Computed values

Task: estimate the r2SCAN+U result for NiAsO4 (I4_1md).
Answer: E_above_hull 104 meV per atom and ρ 5.85 g/cm3

Q: What does r2SCAN+rVV10 give for ordered W0.5Mo0.5Se2 (Cmm2)?
A: The E_above_hull is 6 meV per atom, the atomization energy per atom is 4.88 eV per atom, the ρ is 7.85 g/cm3 and the heat of formation with spin-orbit effects included is -0.667 eV per atom.